First-principles data

Q: What does r2SCAN give for the (101) surface plane of Zn2AuGaO4 (I-42m) (remark: perhaps lowered by a distortion)?
A: The surface energy per unit area is 0.9 J m-2.

Task: estimate the r²SCAN+rVV10 result for PbMg8Zn3Te12 (P1).
Answer: ΔEf -0.8 eV per atom

Task: estimate the r2SCAN result for Sc7Hg2Te2 (Imm2) (elements: metals).
Answer: lowest formation energy of an AB + BA antisite defect pair 0.77 eV

Q: What does r²SCAN+rVV10 give for HfAu3 (Pmmn)?
A: The density is 18.04 g/cc, the signed distance to the hull of all other phases (positive above) is -13 meV atom⁻¹, the E_coh is 5.05 eV per atom and the density of states at the Fermi level is 0.38 per eV per atom.

Task: estimate the r2SCAN result for HfCuGe2 (P4/nmm).
Answer: K0 131 GPa

Q: What does HSE06+TS (on r²SCAN+rVV10's structures) give for Ta3SiTe6 (Pnma) (scheme: MBD-FI, parts: layers)?
A: The HSE06 exfoliation energy E_exf with TS dispersion correction is 30.2 meV Å⁻².

Q: What does r²SCAN+rVV10 give for PbGe3Se4 (Pmc2_1)?
A: The magnetization M is 0.0 μB per atom.

Q: What does r2SCAN give for the (021) surface of Sm3InS6 (Cmc21)?
A: The surface energy per unit area is 0.7 J m-2.